{"compound": "Cl7 Nb2 O1", "space_group": "Cm, No. 8", "method": "the Bethe-Salpeter equation (on r2SCAN's bands)", "Bethe-Salpeter binding energy E_b of the first singlet exciton [eV]": 1.685, "singlet–triplet exchange splitting of the lowest exciton [meV]": 400.9}
{"compound": "zircon-type lutetium orthovanadate", "system": "gap: HSE06", "method": "the Bethe-Salpeter equation (on r2SCAN's bands)", "Bethe-Salpeter binding energy E_b of the first singlet exciton [eV]": 1.241, "singlet–triplet exchange splitting of the lowest exciton [meV]": 353.6}
{"compound": "Na3O(CN)", "space_group": "P4mm", "method": "the Bethe-Salpeter equation (on r2SCAN's bands)", "Bethe-Salpeter binding energy E_b of the first singlet exciton [eV]": 1.177, "energy offset ΔE of the lowest optically bright exciton from the lowest singlet state [meV]": 0.000, "total oscillator strength density of the lowest-lying bright exciton [per nm³]": 2.66, "singlet–triplet exchange splitting of the lowest exciton [meV]": 202.4}
{"compound": "Ba2NF", "space_group": "R-3m", "method": "the Bethe-Salpeter equation (on r2SCAN's bands)", "Bethe-Salpeter binding energy E_b of the first singlet exciton [eV]": 0.329, "energy offset ΔE of the lowest optically bright exciton from the lowest singlet state [meV]": 191, "splitting between the lowest singlet and the first non-dark singlet [meV]": 0.000, "total oscillator strength density of the lowest-lying bright exciton [per nm³]": 0.50, "first bright exciton's oscillator strength in its most strongly absorbed polarisation [per nm³]": 0.8, "singlet–triplet exchange splitting of the lowest exciton [meV]": 48.8}
{"compound": "K2MgCl4", "space_group": "I4/mmm", "system": "gap: G0W0", "method": "the Bethe-Salpeter equation (on r2SCAN's bands)", "Bethe-Salpeter binding energy E_b of the first singlet exciton [eV]": 1.118, "energy offset ΔE of the lowest optically bright exciton from the lowest singlet state [meV]": 0.000, "splitting between the lowest singlet and the first non-dark singlet [meV]": 0.000, "total oscillator strength density of the lowest-lying bright exciton [per nm³]": 5.82, "first bright exciton's oscillator strength in its most strongly absorbed polarisation [per nm³]": 8.7, "singlet–triplet exchange splitting of the lowest exciton [meV]": 181.9}
{"compound": "cesium hydroxide (CsOH)", "space_group": "Cmc2_1, No. 36", "method": "the Bethe-Salpeter equation (on r2SCAN's bands)", "Bethe-Salpeter binding energy E_b of the first singlet exciton [eV]": 0.941, "energy offset ΔE of the lowest optically bright exciton from the lowest singlet state [meV]": 0.000, "total oscillator strength density of the lowest-lying bright exciton [per nm³]": 0.33, "first bright exciton's oscillator strength in its most strongly absorbed polarisation [per nm³]": 1.0, "singlet–triplet exchange splitting of the lowest exciton [meV]": 37.3}
{"compound": "H4 N1 O3 V1", "space_group": "Pbcm, No. 57", "method": "the Bethe-Salpeter equation (on r2SCAN's bands)", "Bethe-Salpeter binding energy E_b of the first singlet exciton [eV]": 2.070, "energy offset ΔE of the lowest optically bright exciton from the lowest singlet state [meV]": 0.000, "splitting between the lowest singlet and the first non-dark singlet [meV]": 0.000, "total oscillator strength density of the lowest-lying bright exciton [per nm³]": 0.11, "first bright exciton's oscillator strength in its most strongly absorbed polarisation [per nm³]": 0.3, "singlet–triplet exchange splitting of the lowest exciton [meV]": 336.3}
{"compound": "thorium nitride bromide (ThNBr)", "space_group": "P4/nmm, No. 129", "method": "the Bethe-Salpeter equation (on r2SCAN's bands)", "Bethe-Salpeter binding energy E_b of the first singlet exciton [eV]": 0.258, "singlet–triplet exchange splitting of the lowest exciton [meV]": 18.6}
{"compound": "F10 H4 K3 Rh1", "space_group": "P-1, No. 2", "method": "the Bethe-Salpeter equation (on r2SCAN's bands)", "Bethe-Salpeter binding energy E_b of the first singlet exciton [eV]": 4.812, "splitting between the lowest singlet and the first non-dark singlet [meV]": 3992, "singlet–triplet exchange splitting of the lowest exciton [meV]": 610.0}
{"compound": "Al1 B4 N1 O6", "space_group": "P6_3mc, No. 186", "system": "gap: G0W0", "method": "the Bethe-Salpeter equation (on r2SCAN's bands)", "Bethe-Salpeter binding energy E_b of the first singlet exciton [eV]": 0.894, "energy offset ΔE of the lowest optically bright exciton from the lowest singlet state [meV]": 411, "splitting between the lowest singlet and the first non-dark singlet [meV]": 6, "total oscillator strength density of the lowest-lying bright exciton [per nm³]": 0.38, "first bright exciton's oscillator strength in its most strongly absorbed polarisation [per nm³]": 0.6, "singlet–triplet exchange splitting of the lowest exciton [meV]": 211.8}
{"compound": "Rb3 Se4 Ta1", "space_group": "Pnma, No. 62", "system": "gap: HSE06", "method": "the Bethe-Salpeter equation (on r2SCAN's bands)", "Bethe-Salpeter binding energy E_b of the first singlet exciton [eV]": 1.098, "energy offset ΔE of the lowest optically bright exciton from the lowest singlet state [meV]": 260, "splitting between the lowest singlet and the first non-dark singlet [meV]": 260, "total oscillator strength density of the lowest-lying bright exciton [per nm³]": 0.38, "first bright exciton's oscillator strength in its most strongly absorbed polarisation [per nm³]": 1.1, "singlet–triplet exchange splitting of the lowest exciton [meV]": 213.3}
{"compound": "α-potassium borohydride", "space_group": "F-43m, No. 216", "method": "the Bethe-Salpeter equation (on r2SCAN's bands)", "Bethe-Salpeter binding energy E_b of the first singlet exciton [eV]": 1.643, "energy offset ΔE of the lowest optically bright exciton from the lowest singlet state [meV]": 238, "total oscillator strength density of the lowest-lying bright exciton [per nm³]": 24.51, "first bright exciton's oscillator strength in its most strongly absorbed polarisation [per nm³]": 24.5}
{"compound": "HgMoO4", "space_group": "C2/c", "method": "the Bethe-Salpeter equation (on r2SCAN's bands)", "Bethe-Salpeter binding energy E_b of the first singlet exciton [eV]": 0.483, "energy offset ΔE of the lowest optically bright exciton from the lowest singlet state [meV]": 176, "total oscillator strength density of the lowest-lying bright exciton [per nm³]": 0.35, "first bright exciton's oscillator strength in its most strongly absorbed polarisation [per nm³]": 1.1, "singlet–triplet exchange splitting of the lowest exciton [meV]": 215.2}
{"compound": "Hg1 O3 Ta1", "space_group": "C2/m, No. 12", "method": "the Bethe-Salpeter equation (on r2SCAN's bands)", "Bethe-Salpeter binding energy E_b of the first singlet exciton [eV]": 0.635, "energy offset ΔE of the lowest optically bright exciton from the lowest singlet state [meV]": 0.000, "total oscillator strength density of the lowest-lying bright exciton [per nm³]": 6.03, "first bright exciton's oscillator strength in its most strongly absorbed polarisation [per nm³]": 18.1, "singlet–triplet exchange splitting of the lowest exciton [meV]": 488.2}
{"compound": "CsPb2F5", "space_group": "I4/mmm", "method": "the Bethe-Salpeter equation (on r2SCAN's bands)", "Bethe-Salpeter binding energy E_b of the first singlet exciton [eV]": 0.563, "energy offset ΔE of the lowest optically bright exciton from the lowest singlet state [meV]": 0.000, "total oscillator strength density of the lowest-lying bright exciton [per nm³]": 5.59, "first bright exciton's oscillator strength in its most strongly absorbed polarisation [per nm³]": 8.4, "singlet–triplet exchange splitting of the lowest exciton [meV]": 244.9}
{"compound": "Rb4O(CN2)", "space_group": "C2/m", "method": "the Bethe-Salpeter equation (on r2SCAN's bands)", "Bethe-Salpeter binding energy E_b of the first singlet exciton [eV]": 0.825, "energy offset ΔE of the lowest optically bright exciton from the lowest singlet state [meV]": 0.000, "splitting between the lowest singlet and the first non-dark singlet [meV]": 0.000, "total oscillator strength density of the lowest-lying bright exciton [per nm³]": 0.20, "first bright exciton's oscillator strength in its most strongly absorbed polarisation [per nm³]": 0.6, "singlet–triplet exchange splitting of the lowest exciton [meV]": 104.2}